oxygen-vacancy–nitrogen complex near the interface of an amorphous Al₂O₃ film on amorphous InGaZnO₄, distance from interface 2 into the amorphous Al₂O₃: 0.4 Å by hybrid DFT (HSE06) (remark: one site in one model; a metastable level; includes a wider rearrangement of the stack; this method missed its lab check) → transition level above valence band of amorphous InGaZnO4 (+3/+2) 1.55 eV, transition level above valence band of amorphous InGaZnO4 (+2/+1) 2.13 eV, transition level above valence band of amorphous InGaZnO4 (+1/0) 2.09 eV
C on O's site near the interface of amorphous SiO2 on amorphous InGaZnO4 (model 2), 2.0 Å into the amorphous InGaZnO4 from interface 1 by hybrid DFT (HSE06) (remark: one site in one model; one charge is only metastable; the glass itself may hold the carrier; includes a wider rearrangement of the stack; this method missed its lab check) → transition level above valence band of amorphous InGaZnO4 (+1/0) 2.75 eV